- freestanding (010)-oriented HfO2 thin film 8 cation layers thick, cut from the ferroelectric orthorhombic Pca2_1 phase, polar axis ∥ c, adsorbate-free: HSE06 on r2SCAN+rVV10 geometries (remark: not checked against measurements; the k-mesh can miss a band edge) VBM depth below the mean vacuum level of the two faces 8.16 eV, mean electron affinity of the two faces 2.77 eV, theoretical band gap (counting any surface states) 5.39 eV
- free-standing ZrO2 slab (parent phase: monoclinic P21/c, orientation: (-111), cation layers: 5), under -3% biaxial strain, clean surfaces: r2SCAN+rVV10 (remark: the same calculation in HSE06 missed its lab check; the k-mesh can miss a band edge) mean bulk-based ionization potential (IP) of the top and bottom surfaces 7.50 eV
- freestanding (100)-oriented Hf0.5Zr0.5O2 thin film 6 cation layers thick, cut from the ferroelectric orthorhombic Pca2_1 phase, in-plane cell relaxed, areas from the as-cut cell, no adsorbates, polar axis along [001], Hf and Zr on alternating planes, faces identified by the as-cut polarization: one-shot HSE06 on r2SCAN+rVV10 orbitals and geometries (remark: not checked against measurements; the film left that phase as it relaxed, and what it became depends on the search; the k-mesh can miss a band edge) ionization energy at the positive polar face 9.16 eV, ionisation energy I of the surface with negative bound charge 9.17 eV, EA (positive polar face) 3.40 eV, E_vac − E_CBM at the negative polar face 3.41 eV, theoretical band gap (counting any surface states) 5.76 eV
- a free-standing (001) film of 6 cation layers cut from anatase (I41/amd) TiO2, 2×2 cell, with 3 × (O replaced by NH) on each face per 57 Å² cell: r2SCAN+rVV10 (remark: the same calculation in HSE06 missed its lab check; sensitive to the arrangement of H; the k-mesh can miss a band edge) mean bulk-based ionization potential (IP) of the top and bottom surfaces 6.80 eV